Calculated properties

TiAg (space group Imma)
functional: AM05
remark: doubtful: it includes the strain energy of another functional's geometry
energy relative to the R-3m order: 15.86 meV/atom

Na2BrI (space group R-3m, rhombohedral), P2/m ordering, 50% unlike pairs
functional: HSE06 hybrid DFT
energy relative to the R-3m order: -0.003 meV/atom

Hf3ZrC2 (space group C2/m, monoclinic)
functional: vdW-DF
remark: doubtful: it includes the strain energy of another functional's geometry
energy relative to the R-3m order: 0.540 meV/atom

Au2SnSb (space group Fd-3m, cubic)
functional: DFT-LDA
remark: doubtful: it includes the strain energy of another functional's geometry
energy relative to the R-3m order: 1.577 meV/atom